Task: estimate the r²SCAN result for Pt2Ge(001) (I4/mmm, No. 139) (remark: on (001), next to Ge and Pt).
Answer: r2SCAN dissociative adsorption energy of O2 (adjacent fragments) -0.66 eV